Calculated properties

DD-PBE0 gives an O vacancy in amorphous In-Ga-Zn oxide (In:Ga:Zn = 1:3:2) (mean over sites) (remark: a learned potential made the glass; may be too deep; leaves out levels buried in the valence band, so may be too shallow) an E_KS − E_CBM for the filled defect level, q = 0 of -2.88 eV.